Calculated properties

Formula & Space group & Method & ρ [g/cm3] & Energy above the convex hull of competing phases [meV atom⁻¹] & Cohesive energy (E_coh) [eV/atom] & Electronic DOS g(EF) [per eV per atom] \\
\hline
Y2SiTe & I41/amd & r²SCAN+rVV10 & 5.09 & 65 & 5.26 & 0.13 \\